compound  symmetry  system  functional  remark  result
α-LiGaO₂  R-3m  (11-20) facet, d_slab = 4.4 Å  DFT-PBEsol  -  CBM depth below vacuum 3.48 eV
TaSnSe4  P2/m  sheet, 1 layer  optB88-vdW  -  mean density of states in a window of roughly ±0.2 eV centred on EF 0.431 states/eV per atom
GeSb2Te4  R-3m  (10-11) surface, 11.0 Å film  DFT-PBE  doubtful: it includes the strain energy of another functional's geometry  surface formation energy 0.21 J m⁻²
InBiC3N6  R3c  Si substituting for Bi, 1 in 4  DFT-PBEsol  -  computed widest band gap in the vicinity of the Fermi level 1.182 eV; computed HOMO-LUMO gap 0.000 eV
HfZr2CN2  P3m1  neutral Hf vacancy, 24-atom cell, from the pure elements  PET-OMat-S (machine-learned potential)  -  energy of formation 5.08 eV
monoclinic MnFe₆  C2/m  -  BLYP  doubtful: it includes the strain energy of another functional's geometry  ΔHf 0.10 eV atom⁻¹
Hf2ZrSe6  P-31m  sheet, 2 layers  r²SCAN+D3(BJ)-ATM  -  ionisation energy 5.91 eV
rhombohedral HgCdSeTe  R3m  -  DFT-PBE  -  cell parameter a 4.554 angstrom; c 22.28 angstrom